Computed values

## wurtzite AlN (P63mc), Si on Al's site, in its lowest form at each charge
DD-r²SCAN results
remark: not checked against measurements
relaxation volume in charge state +1 with the Fermi level at the valence band maximum: -3.4 Å3
relaxation volume of the defect with charge +1, electron chemical potential at the CBM: 3.6 Å3
strain derivative of the defect formation energy, dE_f/dε, for biaxial tension in the (001) plane, q = +1, EF at the VBM: 181 meV/%
rate of change of formation energy with axial tensile strain, stress applied along [100] only, charge +1, electron chemical potential at the valence band maximum: 64 meV/%

## beta-trisilicon tetranitride, S_{i}, in the lowest-lying minimum on its diffusion path
PBEsol results
remark: a rival form or path lies close; not checked against measurements
relaxation volume in charge state -2 with the Fermi level at the valence band maximum: 2.4 Å3
relaxation volume of the defect with charge -2, electron chemical potential at the CBM: -1.9 Å3

## diamond cubic Si (Fd-3m), interstitial Ni, in its lowest form at each charge
r2SCAN results
Ω_rel at q = 0: 4.3 Å3
slope of the defect formation energy versus biaxial strain in the (001) plane (tensile positive) for charge state 0: -33 meV/%
strain derivative of the defect formation energy for uniaxial stress along [110] (tensile strain positive), charge state 0, minimum over defect orientations: -23 meV/%
maximum ∂E_form/∂ε over orientations, uniaxial tension along [110] with lateral relaxation, charge state 0: -8 meV/%

## rock-salt titanium(III) nitride, V_{Ti}–Re_{Ti}, in the lowest-lying minimum on its diffusion path
r2SCAN results
remark: a rival form or path lies close; not checked against measurements
relaxation volume ΔV_rel: -2.4 Å3

## sapphire (aluminum(III) oxide), As_{O}, lowest-energy configuration for each charge state
r2SCAN results
remark: not checked against measurements
relaxation volume in charge state +1 with the Fermi level at the valence band maximum: 19.7 Å3
relaxation volume of the defect with charge +1, electron chemical potential at the CBM: 27.6 Å3
strain derivative of the defect formation energy, dE_f/dε, for biaxial tension in the (001) plane, q = +1, EF at the VBM: -503 meV/%
lowest slope of formation energy vs. tensile strain among defect orientations, uniaxial stress along [100], charge +1, Fermi level at the valence band maximum: -224 meV/%
maximum strain derivative of the defect formation energy over orientations, uniaxial tension along [100], charge state +1, Fermi level at the VBM: -95 meV/%

## 3C-carborundum, B_{C}–B_{C}, lowest-energy configuration for each charge state
HSE06 results
remark: not checked against measurements
relaxation volume in charge state -1 with the Fermi level at the valence band maximum: 9.8 Å3
relaxation volume of the defect with charge -1, electron chemical potential at the CBM: 10.2 Å3
lowest (most negative or least positive) strain derivative of the formation energy among defect orientations, (001) biaxial tension, charge state -1, Fermi level at the valence band maximum: -222 meV/%
largest (most positive) strain derivative of the formation energy among defect orientations, (001) biaxial tension, charge state -1, Fermi level at the valence band maximum: -120 meV/%
lowest slope of formation energy vs. tensile strain among defect orientations, uniaxial stress along [110], charge -1, Fermi level at the valence band maximum: -122 meV/%
maximum strain derivative of the defect formation energy over orientations, uniaxial tension along [110], charge state -1, Fermi level at the VBM: -5 meV/%

## dihafnium silicide (Hf2Si) (I4/mcm, No. 140), O_{i}
r2SCAN results
relaxation volume in a 192-site supercell: 8.6 Å3
nearest defect atom–Hf distance: 2.05 Å

## cubic zirconium(III) nitride, He_{i}, in the lowest-lying minimum on its diffusion path
PBEsol results
remark: not checked against measurements
relaxation volume ΔV_rel: 4.8 Å3

## monoclinic HfO2 (P21/c), Te on O's site, in its lowest form at each charge
DD-r²SCAN results
remark: not checked against measurements
relaxation volume in charge state +2 with the Fermi level at the valence band maximum: 13.9 Å3
relaxation volume of the defect with charge +2, electron chemical potential at the CBM: 16.4 Å3
strain derivative of the defect formation energy, dE_f/dε, for biaxial tension in the (001) plane, q = +2, EF at the VBM: -391 meV/%
rate of change of formation energy with axial tensile strain, stress applied along [100] only, charge +2, electron chemical potential at the valence band maximum: -71 meV/%

## HfZrO4 (Pc), F on O's site next to interstitial H, an ordered alloy, in its lowest form at each charge
DD-r²SCAN results
remark: the pair may not be bound; not checked against measurements
relaxation volume in charge state +2 with the Fermi level at the valence band maximum: 2.6 Å3
relaxation volume of the defect with charge +2, electron chemical potential at the CBM: 6.9 Å3
strain derivative of the defect formation energy, dE_f/dε, for biaxial tension in the (001) plane, q = +2, EF at the VBM: -50 meV/%
rate of change of formation energy with axial tensile strain, stress applied along [100] only, charge +2, electron chemical potential at the valence band maximum: -62 meV/%

## wurtzite gallium mononitride (P6_3mc, No. 186), As_{Ga}, lowest-energy configuration for each charge state
HSE06 results
remark: not checked against measurements
Ω_rel at q = 0: 5.8 Å3
slope of the defect formation energy versus biaxial strain in the (001) plane (tensile positive) for charge state 0: 10 meV/%
formation energy change per unit tensile strain under [100] uniaxial stress, defect charge 0: 3 meV/%

## monoclinic gallium sesquioxide, Na_{Ga}, lowest-energy configuration for each charge state
HSE06 results
remark: not checked against measurements
Ω_rel at q = 0: 8.8 Å3
slope of the defect formation energy versus biaxial strain in the (001) plane (tensile positive) for charge state 0: -124 meV/%
formation energy change per unit tensile strain under [100] uniaxial stress, defect charge 0: 29 meV/%